DFT results

Crystal	Symmetry	Case	Method	Result	measured
ordered In₀.₅Ga₀.₅S	#164	ultrathin sheet, thickness 1 layer	PBE+D3	theoretical min. direct gap 2.078 eV	-
ordered In₀.₅Ga₀.₂₅Al₀.₂₅P	#160	Te on the P site (next to 1 Ga and 3 In), with 6.25% tellurium	PBEsol	theoretical maximum bandgap in the neighbourhood of the Fermi energy 0.460 eV; theoretical energy separation between the highest filled and lowest empty states 0.000 eV	undoped In0.5Ga0.25Al0.25P (alloy, F-43m): band gap 2.25 eV (disordered alloy, at direct-indirect crossover composition)
Al₄SnO₈	#12	neutral O monovacancy (next to 3 Al), 26-atom cell, chemical potentials of the pure elements	PBEsol	E_f 6.34 eV	-
Hg4ZnTe5	I-4m2	-	Stillinger-Weber (force field)	bulk modulus K 44 GPa	-